DFT results

| compound | symmetry | case | theory | remark | overall reaction energy per atom removed [eV] |
|---|---|---|---|---|---|
| LaCl3(10-10) | - | reaction La* + 3 Cl* + 3 CH3OH(g) → La vacancy + La(OCH3)3(g) + 3 HCl(g) at a top La atom (originally bonded to 8 Cl), 1.96 nm^2 surface supercell | ωB97M-V//r2SCAN+rVV10 | r2SCAN+rVV10 missed its lab check on which materials etch | 7.26 |
| α-AlF3(01-12) at its sixfold-coordinated site | - | reaction Al* + 3 F* + 2 iPrOH(g) → Al vacancy + AlF(OiPr)2(g) + 2 HF(g) at a top Al atom (originally bonded to 6 F), 1.92 nm^2 surface supercell | RPBE//r2SCAN+rVV10 | r2SCAN+rVV10 missed its lab check on which materials etch | 4.45 |
| fivefold site on the (01-12) surface of FeF3 | - | reaction Fe* + 3 F* + SiCl4(g) → Fe vacancy + FeF2Cl(g) + SiFCl3(g) at a top Fe atom (originally bonded to 5 F), 1.33 nm^2 surface supercell | ωB97M-V//r2SCAN+rVV10 | r2SCAN+rVV10 missed its lab check on which materials etch | 4.12 |
| bulk solid ZnF2 | P42/mnm | etch reaction ZnF2(s) + 2 Htfac(g) → Zn(tfac)2(g) + 2 HF(g) (tfac = trifluoroacetylacetonate) | r2SCAN+rVV10 | - | 1.68 |
| β-ZrF4(100) with one added ZrF4 unit | - | reaction Zr* + 4 F* + 2 SiH4(g) → ZrH2F2(g) + 2 SiH3F(g) at the added Zr atom (originally bonded to 6 F), 1.54 nm² cell | ωB97M-V//r2SCAN+rVV10 | r2SCAN+rVV10 missed its lab check on which materials etch | 4.20 |
| SnF4(001) | - | reaction Sn* + 4 F* + 4 Ga(NMe2)3(g) → Sn vacancy + Sn(NMe2)4(g) + 4 GaF(NMe2)2(g) at a top Sn atom (originally bonded to 6 F), 1.65 nm² cell | RPBE//r2SCAN+rVV10 | r2SCAN+rVV10 missed its lab check on which materials etch | 0.77 |
| LiF(100) | - | reaction Li* + F* + 2 CH3CN(g) → Li vacancy + LiF(CH3CN)2(g) at a top Li atom (originally bonded to 5 F), 1.18 nm² cell | rev-vdW-DF2//r2SCAN+rVV10 | not checked against measurements | 2.37 |
| α-PdCl2(110) | - | reaction Pd* + 2 Cl* + H2(g) → Pd vacancy + PdHCl(g) + HCl(g) at a top Pd atom (originally bonded to 4 Cl), 1.55 nm² cell | rev-vdW-DF2//r2SCAN+rVV10 | r2SCAN+rVV10 missed its lab check on which materials etch | 4.73 |
| bare bixbyite Y2O3(111) | - | reaction Y* + 3 Htfac(g) → Y vacancy holding 3 H + Y(tfac)3(g) (tfac = trifluoroacetylacetonate) at a top Y atom (originally bonded to 5 O), 1.94 nm² cell | r2SCAN+rVV10 | this method missed its lab check on which materials etch | -1.83 |
| fluorinated m-ZrO2(-111) with 18.0 F/nm² | - | reaction Zr* + 4 F* + 4 Sn(acac)2(g) → Zr vacancy + Zr(acac)4(g) + 4 SnF(acac)(g) at a top Zr atom (originally bonded to 6 F; already out on the surface, 6.4 Å from its lattice site), surface: rebuilt, cell area: 1.33 nm² | rev-vdW-DF2//r2SCAN+rVV10 | r2SCAN+rVV10 missed its lab check on which materials etch; the surface has many rebuilt forms, and lower ones may exist; the surface is metastable, as it has a lower form | 1.40 |
| amorphous HfOF2 model | - | reaction Hf* + 4 F* + 3 Sn(acac)2(g) → Hf vacancy + HfF(acac)3(g) + 3 SnF(acac)(g) at a top Hf atom (originally bonded to 6 F), 1.39 nm^2 surface supercell | HSE06-D3(BJ)//r2SCAN+rVV10 | r2SCAN+rVV10 missed its lab check on which materials etch; one site of one small amorphous model | 1.62 |
| amorphous ZrF4 model | - | reaction Zr* + 4 F* + 3 HBr(g) → Zr vacancy + ZrFBr3(g) + 3 HF(g) at a top Zr atom (originally bonded to 6 F), 1.39 nm^2 surface supercell | rev-vdW-DF2//r2SCAN+rVV10 | r2SCAN+rVV10 missed its lab check on which materials etch; one site of one small amorphous model | 3.05 |
| ScF3(100) at its fivefold site | - | reaction Sc* + 3 F* + iPrOH(g) → Sc vacancy + ScF2(OiPr)(g) + HF(g) at a top Sc atom (originally bonded to 5 F), 1.62 nm² cell | r2SCAN+rVV10 | this method missed its lab check on which materials etch; includes a rearrangement of the surface; the vacancy's form may be peculiar to r2SCAN+rVV10 | 5.91 |
| YF3(010) | - | reaction Y* + 3 F* + 3 H(Me2amd)(g) → Y vacancy + Y(Me2amd)3(g) + 3 HF(g) (Me2amd = N,N'-dimethylacetamidinate) at a top Y atom (originally bonded to 8 F), 1.66 nm² cell | HSE06-D3(BJ)//r2SCAN+rVV10 | r2SCAN+rVV10 missed its lab check on which materials etch | 6.84 |
| bare (010) surface of β-Ga2O3 | - | reaction Ga* + 3 HCl(g) + THF(g) → Ga vacancy holding 3 H + GaCl3(THF)(g) at a top Ga atom (originally bonded to 3 O), 1.37 nm^2 surface supercell | r2SCAN+rVV10 | not checked against measurements; the surface is metastable, as it has a lower form | -5.22 |
| NiF2(110) | - | reaction Ni* + 2 F* + 2 SiH4(g) → Ni vacancy + NiH2(g) + 2 SiH3F(g) at a top Ni atom (originally bonded to 5 F), 1.20 nm^2 surface supercell | ωB97M-V//r2SCAN+rVV10 | r2SCAN+rVV10 missed its lab check on which materials etch; another spin state is close in energy | 5.15 |
| hexacoordinate site on the (01-12) face of GaF3 | - | reaction Ga* + 3 F* + 3 Sn(acac)2(g) → Ga vacancy + Ga(acac)3(g) + 3 SnF(acac)(g) at a top Ga atom (originally bonded to 6 F), 2.01 nm^2 surface supercell | HSE06-D3(BJ)//r2SCAN+rVV10 | r2SCAN+rVV10 missed its lab check on which materials etch | 2.26 |
| bulk CdF2 | Fm-3m | etch reaction CdF2(s) + CH3OH(g) → CdF(OCH3)(g) + HF(g) | rev-vdW-DF2//r2SCAN+rVV10 | only r2SCAN+rVV10 has a lab check's verdict | 2.87 |
| clean (0001)-oriented α-Al2O3 slab | - | reaction Al* + 3 HCl(g) + 2 NMe3(g) → Al vacancy holding 3 H + AlCl3(NMe3)2(g) at a top Al atom (originally bonded to 3 O), 1.37 nm^2 surface supercell | ωB97M-V//r2SCAN+rVV10 | not checked against measurements | -4.01 |
| bulk solid BaF2 | Fm-3m | etch reaction BaF2(s) + HCOOH(g) → BaF(HCOO)(g) + HF(g) | r2SCAN+rVV10 | - | 3.78 |
| fluorinated anatase TiO2(101) (10.3 F nm⁻²) | - | reaction Ti* + 4 F* + 3 HI(g) → Ti vacancy + TiFI3(g) + 3 HF(g) at a top Ti atom (originally bonded to 4 O and 2 F), 1.16 nm^2 surface supercell | rev-vdW-DF2//r2SCAN+rVV10 | r2SCAN+rVV10 missed its lab check on which materials etch | 3.82 |
| chlorinated monoclinic HfO2(-111), with 9.2 Cl per nm² | - | reaction Hf* + 4 Cl* + 4 NH3(g) → Hf vacancy + Hf(NH2)4(g) + 4 HCl(g) at a top Hf atom (originally bonded to 4 O and 3 Cl), 1.31 nm² cell | rev-vdW-DF2//r2SCAN+rVV10 | r2SCAN+rVV10 missed its lab check on which materials etch; includes the strain of a crowded layer; may include a rearrangement of the surface | 4.82 |
| bulk solid PbF2 | Fm-3m | etch reaction PbF2(s) + HNMe2(g) → PbF(NMe2)(g) + HF(g) | rev-vdW-DF2//r2SCAN+rVV10 | only r2SCAN+rVV10 has a lab check's verdict | 2.93 |
| HfF4(-111) | - | reaction Hf* + 4 F* + Hacac(g) → Hf vacancy + HfF3(acac)(g) + HF(g) at a top Hf atom (originally bonded to 6 F), 1.78 nm^2 surface supercell | ωB97M-V//r2SCAN+rVV10 | r2SCAN+rVV10 missed its lab check on which materials etch | 2.57 |
| Fe(s) | Im-3m | etch reaction Fe(s) + 2 HCl(g) + pyridine(g) → FeCl2(py)(g) + H2(g) (py = pyridine) | r2SCAN+rVV10 | - | -0.90 |
| MgF2(110) | - | reaction Mg* + 2 F* + Hacnac(g) → Mg vacancy + MgF(acnac)(g) + HF(g) (acnac = 4-iminopent-2-en-2-olate) at a top Mg atom (originally bonded to 5 F), 1.58 nm^2 surface supercell | rev-vdW-DF2//r2SCAN+rVV10 | r2SCAN+rVV10 missed its lab check on which materials etch | 4.89 |
| InF3(01-12) | - | reaction In* + 3 F* + Htfac(g) → In vacancy + InF2(tfac)(g) + HF(g) (tfac = trifluoroacetylacetonate) at a top In atom (originally bonded to 6 F), 1.17 nm^2 surface supercell | r2SCAN+rVV10 | this method missed its lab check on which materials etch | 4.24 |
| rutile SnO2(110) fluorinated to a coverage of 9.3 F atoms/nm² | - | reaction Sn* + 4 F* + HI(g) → Sn vacancy + SnF3I(g) + HF(g) at a top Sn atom (originally bonded to 5 O and 1 F), 1.29 nm^2 surface supercell | rev-vdW-DF2//r2SCAN+rVV10 | r2SCAN+rVV10 missed its lab check on which materials etch; sensitive to the slab's thickness | 3.93 |
| bulk solid MgO | Fm-3m | etch reaction MgO(s) + 2 HCl(g) + 2 N2H4(g) → MgCl2(N2H4)2(g) + H2O(g) | ωB97M-V//r2SCAN+rVV10 | only r2SCAN+rVV10 has a lab check's verdict | -1.20 |
| bulk solid MnCl2 | R-3m | etch reaction MnCl2(s) + NH3(g) → MnCl(NH2)(g) + HCl(g) | RPBE//r2SCAN+rVV10 | only r2SCAN+rVV10 has a lab check's verdict | 2.12 |
| LaF3(0001) | - | reaction La* + 3 F* + 3 CH3SH(g) → La vacancy + La(SCH3)3(g) + 3 HF(g) at a top La atom (originally bonded to 9 F), 1.33 nm^2 surface supercell | RPBE//r2SCAN+rVV10 | r2SCAN+rVV10 missed its lab check on which materials etch | 6.05 |
| CoCl2(10-14) with one added CoCl2 unit | - | reaction Co* + 2 Cl* + NMe3(g) → CoCl2(NMe3)(g) at the added Co atom (originally bonded to 4 Cl), 1.49 nm^2 surface supercell | HSE06-D3(BJ)//r2SCAN+rVV10 | not checked against measurements | 0.09 |